First-principles data

Crystal	Symmetry	Functional	Result
SrLi₂Cl₄	I-42d	r²SCAN	mean Bader basin volume (Li) 3.8 Å³; mean Bader basin volume (Sr) 18.4 Å³; mean Bader basin volume (Cl) 34.1 Å³
TaSrGe₃	P6₃/mmc	r²SCAN	mean Bader basin volume (Sr) 17.9 Å³; mean Bader basin volume (Ta) 16.8 Å³; mean Bader basin volume (Ge) 23.6 Å³
AlZnMg₃	C2/m	r²SCAN	mean Bader basin volume (Mg) 8.6 Å³; mean Bader basin volume (Zn) 33.6 Å³; mean Bader basin volume (Al) 40.0 Å³
C₄H₁₀N₄O₂	C2/c	r²SCAN+rVV10	mean Bader basin volume (C) 8.4 Å³; mean Bader basin volume (H) 5.8 Å³; mean Bader basin volume (O) 16.0 Å³; mean Bader basin volume (N) 10.4 Å³
C₁₈H₁₆BrNO₂	P-1	r²SCAN+rVV10	mean Bader basin volume (C) 10.4 Å³; mean Bader basin volume (H) 5.8 Å³; mean Bader basin volume (O) 16.9 Å³; mean Bader basin volume (N) 12.8 Å³; mean Bader basin volume (Br) 36.3 Å³
AuPd₁₄Mg	Amm2	r²SCAN	mean Bader basin volume (Mg) 5.3 Å³; mean Bader basin volume (Pd) 15.6 Å³; mean Bader basin volume (Au) 18.5 Å³
Rh₂VCa	P4/mmm	r²SCAN	mean Bader basin volume (Ca) 12.9 Å³; mean Bader basin volume (V) 9.5 Å³; mean Bader basin volume (Rh) 21.9 Å³
CuNiHf	I4mm	r²SCAN	mean Bader basin volume (Hf) 13.2 Å³; mean Bader basin volume (Ni) 15.1 Å³; mean Bader basin volume (Cu) 14.7 Å³
Cu₇Pt	Fm-3m	r²SCAN	mean Bader basin volume (Pt) 17.4 Å³; mean Bader basin volume (Cu) 11.3 Å³
Ni14CuSi	Amm2	r²SCAN	mean Bader basin volume (Ni) 10.6 Å³; mean Bader basin volume (Cu) 10.2 Å³; mean Bader basin volume (Si) 11.1 Å³
La₂SiTe	P6₃/mmc	r²SCAN+rVV10	mean Bader basin volume (La) 24.5 Å³; mean Bader basin volume (Si) 38.0 Å³; mean Bader basin volume (Te) 44.7 Å³
GaCuCa	Imm2	r²SCAN	mean Bader basin volume (Ca) 14.0 Å³; mean Bader basin volume (Cu) 20.8 Å³; mean Bader basin volume (Ga) 23.5 Å³